| Crystal | Symmetry | Case | Functional | Remark | Calculated smallest direct gap [eV] |
|---|---|---|---|---|---|
| LaLuO2S | P3m1 | (0001) plane strained biaxially by -0.75% | GW (G₀W₀@PBE) | doubtful | 3.956 |